Compound, Symmetry, Method, Result
DyIrIn intermetallic, "P-62m, no. 189", r²SCAN, interband imaginary permittivity ε″ at 0.5 eV 71; interband imaginary permittivity ε″ at 0.75 eV 69; interband imaginary permittivity ε″ at 1 eV 37; interband imaginary permittivity ε″ at 1.25 eV 27; interband imaginary permittivity ε″ at 1.5 eV 25; interband imaginary permittivity ε″ at 2 eV 14
LiAgMn2Br6 (lithium silver manganese bromide), "R3, no. 146", r2SCAN+U+rVV10, magnetic moment per atom 0.0 μB per atom
LiUTiS4 (lithium uranium titanium sulfide), "Imma, no. 74", r²SCAN, per-atom electron population of the occupied U(6d) states 2.4; per-atom electron population of the occupied U(5f) states 2.9; occupied U 5f band center relative to the Fermi level -1.08 eV; per-atom electron population of the occupied Ti(3d) states 2.6; occupied Ti 3d band center relative to the Fermi level -2.82 eV; per-atom electron population of the occupied S(3p) states 4.6
YNi3B2, P6/mmm, r²SCAN, interband imaginary permittivity ε″ at 0.5 eV 61; interband imaginary permittivity ε″ at 0.75 eV 29; interband imaginary permittivity ε″ at 1 eV 18; interband imaginary permittivity ε″ at 1.25 eV 23; interband imaginary permittivity ε″ at 1.5 eV 18; interband imaginary permittivity ε″ at 2 eV 12